gas-phase reaction Te(OEt)2 + NH3 → Te(NH2)(OEt) + EtOH by CCSD(T)//PBE0-D3(BJ) (remark: not checked against measurements; the barrier from the reactants' complex may be much higher) -> activation enthalpy at 298 K (one step, from separated reactants) 77.0 kJ/mol
gas-phase reaction HfI4 + Si(NH2)3 → HfI3 + SiI(NH2)3, second reactant: a molecular model of a K centre, which is a threefold Si with an unpaired electron; surface modeled: silicon nitride by PW6B95-D3(BJ)//ωB97X-D3(BJ) (remark: not checked against measurements; the saddle lies below the separated products; another of the model's groups binds in the highest saddle, which may lie too low; strong spin-orbit coupling is left out) -> activation enthalpy at 298 K (from separated reactants, doublet path) -92.5 kJ/mol
vapor-phase HCl addition to WOCl4 producing W(OH)Cl5 by ωB97M-V//ωB97X-D3(BJ) (remark: not checked against measurements) -> activation enthalpy at 298 K (from separated reactants, singlet path) 94.7 kJ/mol
the gas-phase reaction MoOCl4 + SiH3OH → MoO(OSiH3)Cl3 + HCl, second reactant: a molecular model of a lone silanol, in its smallest model; surface modeled: silica by PBE0-D3(BJ)//ωB97X-D3(BJ) (remark: not checked against measurements) -> activation enthalpy at 298 K (from separated reactants, singlet path) 9.8 kJ/mol
gas-phase reaction SiBr4 + HF → SiFBr3 + HBr by ωB97M(2)//PBE0-D3(BJ) (remark: not checked against measurements; the barrier from the reactants' complex may be much higher) -> activation enthalpy at 298 K (one step, from separated reactants) 130.7 kJ/mol
gas-phase reaction Zr(NEt2)4 + H2S → Zr(NEt2)3(SH) + HNEt2 by PBE0-D3(BJ) (remark: not checked against measurements; the barrier from the reactants' complex may be much higher) -> activation enthalpy at 298 K (one step, from separated reactants) -9.2 kJ/mol, activation entropy at 298 K and 1 bar (one step, from separated reactants) -170 J/(mol K)
gas-phase silylation CoCp2 + SiH4 → Co(SiH3)Cp + CpH by PBE0-D3(BJ)//ωB97X-D3(BJ) (remark: not checked against measurements; the saddle lies below the separated products; part of the path wasn't followed, so the barrier may be higher) -> activation enthalpy at 298 K (from separated reactants, doublet path) 104.5 kJ/mol
gas-phase reaction B(OtBu)3 → B(OH)(OtBu)2 + Me2C=CH2 by PBE0-D3(BJ) (remark: not checked against measurements) -> activation enthalpy at 298 K (one step) 232.3 kJ/mol, activation entropy at 298 K and 1 bar (one step) 31 J/(mol K)
the gas-phase silylation SnCl4 + SiH4 → Sn(SiH3)Cl3 + HCl by CCSD(T)//ωB97X-D3(BJ) (remark: not checked against measurements; its basis overbinds saddles with such heavy atoms, so the barrier is probably too low) -> activation enthalpy at 298 K (from separated reactants, singlet path) 205.2 kJ/mol
gas-phase reaction InMe2(NMe2) → InHMe2 + MeN=CH2 by ωB97M-V//PBE0-D3(BJ) (remark: not checked against measurements) -> activation enthalpy at 298 K (one step) 142.3 kJ/mol, Gibbs energy of activation at 298 K and 1 bar (one step) 142 kJ/mol, Gibbs energy of activation at 500 K and 1 bar (one step) 141 kJ/mol, Gibbs energy of activation at 700 K and 1 bar (one step) 140 kJ/mol
gas-phase protolysis CoCp(CO)2 + HCl → CoCl(CO)2 + CpH by r2SCAN-D4//ωB97X-D3(BJ) (remark: the same calculation in ωB97M-V missed its lab check on activation energies; the saddle lies below the separated products) -> activation enthalpy at 298 K (from separated reactants, triplet path) 87.9 kJ/mol
gas-phase reaction TiCp(OiPr)3 → TiCpH(OiPr)2 + Me2CO by r2SCAN-D4//PBE0-D3(BJ) (remark: not checked against measurements) -> activation enthalpy at 298 K (one step) 198.4 kJ/mol
gas-phase reaction Al(N(CH3)2)3 → AlH(N(CH3)2)2 + CH3NCH2 by rev-vdW-DF2//PBE0-D3(BJ) (remark: the same calculation in ωB97M-V missed its lab check on main-group barriers) -> activation enthalpy at 298 K (one step) 157.6 kJ/mol
gas-phase reaction SiH3(SMe) → SiH2 + MeSH by CCSD(T)//PBE0-D3(BJ) (remark: not checked against measurements; the saddle lies below the separated products) -> activation enthalpy at 298 K (one step) 251.2 kJ/mol
gas-phase reaction GaCl2(OiPr) → GaCl2(OH) + propene by CCSD(T)//PBE0-D3(BJ) (remark: not checked against measurements) -> activation enthalpy at 298 K (one step) 245.3 kJ/mol
the gas-phase reaction cyclo[CH2CH2CH2CHCH] → CpH + H2 by ωB97M-V//PBE0-D3(BJ) (remark: this method missed its lab check on main-group barriers) -> activation enthalpy at 298 K (one step) 244.0 kJ/mol
the gas-phase protolysis B(CH3)3 + HCl → BCl(CH3)2 + CH4 by CCSD(T)//ωB97X-D3(BJ) (remark: the same calculation in ωB97M-V missed its lab check on activation energies) -> activation enthalpy at 298 K (from separated reactants, singlet path) 79.6 kJ/mol
the gas-phase reaction HfCpCl3 + Si(NH2)(OSiH3)3 → Hf(NH2)Cl3 + Si(OSiH3)3(cyclo[CHCHCHCHCH]), second reactant: a molecular model of an amino group on oxide; surface modeled: silicon oxynitride by r2SCAN-D4//ωB97X-D3(BJ) (remark: not checked against measurements; the saddle lies below the separated products; another of the model's groups binds in the highest saddle, which may lie too low) -> activation enthalpy at 298 K (from separated reactants, singlet path) 96.0 kJ/mol
the gas-phase silylation Al(CH3)2Cl + SiH4 → Al(SiH3)(CH3)Cl + CH4 by ωB97M-V//ωB97X-D3(BJ) (remark: not checked against measurements) -> activation enthalpy at 298 K (from separated reactants, singlet path) 151.0 kJ/mol
gas-phase reaction cyclo[CH2CH2CH2CH2CH2CH2CH2CH2] → cyclo[CH2CH2CH2CH2CH2CH2CHCH] + H2 by PBE0-D3(BJ) (remark: the same calculation in ωB97M-V missed its lab check on main-group barriers) -> activation enthalpy at 298 K (one step) 469.0 kJ/mol, activation entropy at 298 K and 1 bar (one step) 9 J/(mol K)
the gas-phase reaction W(OiPr)6 → W(OH)(OiPr)5 + propene by ωB97M-V//PBE0-D3(BJ) (remark: not checked against measurements) -> activation enthalpy at 298 K (one step) 229.1 kJ/mol, Gibbs energy of activation at 298 K and 1 bar (one step) 224 kJ/mol, Gibbs energy of activation at 500 K and 1 bar (one step) 220 kJ/mol, Gibbs energy of activation at 700 K and 1 bar (one step) 216 kJ/mol
gas-phase reaction Al(CH3CH(CH3)O)(CH3)2 + Si(OCH3)(OSiH3)3 → Al(OSi(OSiH3)3)(CH3CH(CH3)O)(CH3) + C2H6, second reactant: a molecular model of a methoxy group; surface modeled: silica by r2SCAN-D4//ωB97X-D3(BJ) (remark: not checked against measurements) -> activation enthalpy at 298 K (from separated reactants, singlet path) 120.2 kJ/mol
gas-phase reaction WOBr4 + SiH4 → W(O)HBr3 + SiH3Br by ωB97M-V//PBE0-D3(BJ) (remark: not checked against measurements) -> activation enthalpy at 298 K (one step, from separated reactants) 70.8 kJ/mol, Gibbs energy of activation at 298 K and 1 bar (one step, from separated reactants) 113 kJ/mol, Gibbs energy of activation at 500 K and 1 bar (one step, from separated reactants) 144 kJ/mol, Gibbs energy of activation at 700 K and 1 bar (one step, from separated reactants) 174 kJ/mol
the gas-phase reaction RuF6 + NH3 → RuF5(NH2) + HF by r2SCAN-D4//PBE0-D3(BJ) (remark: not checked against measurements; the functionals disagree widely; the reactants first form a complex; the barrier from the reactants' complex may be much higher) -> activation enthalpy at 298 K (one step, from separated reactants) 24.4 kJ/mol